Computed values

We ran r2SCAN+rVV10 on the ligand transfer Cl* + Al(CH3)3 → CH3* + AlCl(CH3)2, which hands CH3 to a top Hf atom (originally bonded to 4 O and 3 Cl) on Cl-terminated m-HfO$_2$(-111) (9.2 Cl nm⁻²) (in-plane supercell area: 1.31 nm2) (remark: this method missed its lab check on barriers; a lower path may exist; includes the strain of a crowded layer) and found that its activation barrier relative to the adsorbed state is 1.30 eV, its transition-state energy vs. reactants at infinite separation is 0.70 eV and its maximum energy climb along the path through desorption, from any state to a later one is 1.30 eV.